- Cs2CdHgF6 [#225], neutral V_F defect, 30-site supercell, all Δμ = 0 relative to the elemental phases: SevenNet-l3i5 (machine-learned potential) defect formation enthalpy ΔH_f 2.9 eV
- PtTe [R-3m], neutral Te vacancy, 28-atom cell, Pt-rich: DFT-PBE (remark: doubtful: it includes the strain energy of another functional's geometry) defect formation enthalpy ΔH_f 1.4 eV
- Sn2S3Te [#46], neutral V_S defect (site 1 of 2), 24-site supercell, all Δμ = 0 relative to the elemental phases: PBE+D3 (remark: doubtful: it includes the strain energy of another functional's geometry) defect formation enthalpy ΔH_f 1.3 eV
- BiSb3Te6 [P1], neutral Sb vacancy (site 3 of 3), 30-atom cell, from the pure elements: PET-MAD-S 1.6+D3(BJ) (machine-learned potential) defect formation enthalpy ΔH_f 1.6 eV
- rock-salt SrO [Fm-3m], neutral Sr interstitial, 32-atom cell, Sr-rich: DFT-PBEsol defect formation enthalpy ΔH_f 6.4 eV
- C15 ZrW2, neutral W_Zr defect, 24-atom cell, W-rich growth conditions: DFT (r2SCAN) defect formation enthalpy ΔH_f 1.4 eV
- Ga2AlAs3 [P3m1], neutral Al-on-As antisite (next to 4 Ga), 24-atom cell, from the pure elements: DFT-PBEsol (remark: doubtful) defect formation enthalpy ΔH_f 2.2 eV
- Sn3Ge2 [#8], neutral V_Ge defect (site 2 of 4), 30-atom cell, Ge-rich growth conditions: DFT-PBE (remark: doubtful: it includes the strain energy of another functional's geometry) defect formation enthalpy ΔH_f 0.9 eV
- BaSrRh4Ge4 [#12], neutral Rh_i defect, 30-site supercell, all Δμ = 0 relative to the elemental phases: DFT (r2SCAN) defect formation enthalpy ΔH_f 1.0 eV
- antifluorite K2O [Fm-3m], neutral Cu interstitial, 48-atom cell, K-rich: DFT-PBE (remark: doubtful: it includes the strain energy of another functional's geometry) defect formation enthalpy ΔH_f 3.4 eV
- Al2PAs [P3m1], neutral P vacancy, 36-atom cell, from the pure elements: DFT-PBEsol defect formation enthalpy ΔH_f 3.9 eV
- layered rock-salt NaInO2, neutral O_i defect, biaxially strained by +2.4% in the (0001) plane (ordered-cell indices), supercell of 28 atoms, chemical potentials of the pure elements: PBE+D4 (remark: doubtful: it includes the strain energy of another functional's geometry) defect formation enthalpy ΔH_f 1.1 eV
- GaAl3N4 [#215], neutral Ga_Al defect, 32-site supercell, all Δμ = 0 relative to the elemental phases: PET-OMat-S (machine-learned potential) defect formation enthalpy ΔH_f 1.9 eV
- Mg2GaAl3O8 [#166], neutral V_Al defect, 28-site supercell, all Δμ = 0 relative to the elemental phases: SevenNet-0 (machine-learned potential) defect formation enthalpy ΔH_f 11.7 eV
- rutile-type NiF2, neutral F_i defect, 24-atom cell, Ni-rich growth conditions: r2SCAN+rVV10 (remark: doubtful: it includes the strain energy of another functional's geometry) defect formation enthalpy ΔH_f 4.3 eV
- 2H-SiC, neutral V_C defect, 48-atom cell, C-rich growth conditions: DFT (LDA) (remark: doubtful: it includes the strain energy of another functional's geometry) defect formation enthalpy ΔH_f 5.0 eV
- AuCrS2 [R-3m], neutral O interstitial, 28-atom cell, from the pure elements: DFT (r2SCAN) (remark: doubtful: it includes the strain energy of another functional's geometry) defect formation enthalpy ΔH_f 1.0 eV
- Zn2GaAl3O8 [#8], neutral V_Zn defect (site 2 of 2), 28-site supercell, all Δμ = 0 relative to the elemental phases: SevenNet-0 (machine-learned potential) defect formation enthalpy ΔH_f 5.2 eV
- Ga3Al2P5 [#8], neutral V_P defect (site 2 of 5), 30-site supercell, all Δμ = 0 relative to the elemental phases: DFT-PBEsol defect formation enthalpy ΔH_f 4.0 eV
- Ti2WSi6 [#21], neutral V_W defect, 36-site supercell, all Δμ = 0 relative to the elemental phases: optB88-vdW (remark: doubtful: it includes the strain energy of another functional's geometry) defect formation enthalpy ΔH_f 3.1 eV
- tausonite (SrTiO3), neutral V_Sr defect, 35-site supercell, all Δμ = 0 relative to the elemental phases: PET-OMat-S (machine-learned potential) defect formation enthalpy ΔH_f 8.1 eV
- Al3GaSb4 [#215], neutral Sb_Al defect, 32-site supercell, all Δμ = 0 relative to the elemental phases: DFT-PBEsol defect formation enthalpy ΔH_f 1.7 eV
- ScAlN2 [#12], neutral V_Sc defect, 32-site supercell, all Δμ = 0 relative to the elemental phases: DFT-PBEsol defect formation enthalpy ΔH_f 9.0 eV
- WMoSe2Te2 [#187], neutral V_Se defect, 24-site supercell, all Δμ = 0 relative to the elemental phases: rev-vdW-DF2 defect formation enthalpy ΔH_f 3.7 eV